DFT results

HSE06 + SOC run on paraelectric antimony sulfoiodide finished: undoped Seebeck coefficient (a, 900 K) = 163 μV/K, undoped Seebeck coefficient (b, 900 K) = -682 μV/K, undoped Seebeck coefficient (c, 900 K) = -406 μV/K
r²SCAN + SOC run on AlGeSe in R3̄m, rhombohedral (remark: The undoped crystal's own electrons and holes change the coefficient by 10 μV/K or more up to 10¹⁸ per cm³ at 900 K, and the second set's often at heavier doping and lower temperature too. Those values hang on the gap, and on giving electrons and holes the same relaxation time. r2SCAN usually makes a gap too narrow. HSE06 gives these bands a gap of 1.27 eV) finished: undoped Seebeck coefficient (900 K) = 30 μV/K
r²SCAN + SOC run on BaSnS₂ in P2₁/c, monoclinic finished: undoped Seebeck coefficient (best conducting, 900 K) = -435 μV/K, undoped Seebeck coefficient (second, 900 K) = -399 μV/K, undoped Seebeck coefficient (third, 900 K) = 400 μV/K
HSE06 + SOC run on BaZrN₂ in P4/nmm, tetragonal finished: undoped Seebeck coefficient (a, 900 K) = -467 μV/K, undoped Seebeck coefficient (c, 900 K) = 1271 μV/K
r²SCAN + SOC run on Ag₂SiSe₃ in P2₁/c, monoclinic (remark: The undoped crystal's own electrons and holes change the coefficient by 10 μV/K or more up to 10¹⁸ per cm³ at 900 K, and the second set's often at heavier doping and lower temperature too. Those values hang on the gap, and on giving electrons and holes the same relaxation time. r2SCAN usually makes a gap too narrow. HSE06 gives these bands a gap of 1.68 eV) finished: undoped Seebeck coefficient (best conducting, 600 K) = -768 μV/K, undoped Seebeck coefficient (second, 600 K) = -743 μV/K, undoped Seebeck coefficient (third, 600 K) = -840 μV/K
r²SCAN + SOC run on Lu₃BC₃ in Cmcm, orthorhombic (remark: The undoped crystal's own electrons and holes change the coefficient by 10 μV/K or more up to 10²¹ per cm³ at 300 K, up to 10²¹ at 600 K and up to 10²¹ at 900 K, and the second set's often at heavier doping and lower temperature too. Those values, of which some even have their sign reversed, hang on the overlap, and on giving electrons and holes the same relaxation time. r2SCAN can close a real gap) finished: undoped Seebeck coefficient (900 K) = -6 μV/K
HSE06 + SOC run on BaAl2Te4 in P4/nbm finished: undoped Seebeck coefficient (a, 900 K) = -634 μV/K, undoped Seebeck coefficient (c, 900 K) = -487 μV/K